DFT results

InGaZnO4 with an amorphous structure, Ga atom (bonded to 4 O at 1.82 to 1.87 Å) (the higher in coupling of 2 such), defect-free quenched configuration #7; LAK on r2SCAN geometries (remark: such values missed their lab check; a learned potential made the glass; the sign means little, as η is near 1); ⁷¹Ga quadrupole coupling C_Q (eQV_zz/h): 15.2 MHz